Simulation summary

| Crystal | Symmetry | Method | Remark | Energy relative to the composition-weighted average of Ga2STe2 and Al2STe2 in their Imm2 forms [meV per atom] |
|---|---|---|---|---|
| AlGa3S2Te4 | No. 1 | optB88-vdW | doubtful: it includes the strain energy of another functional's geometry | 1.551 |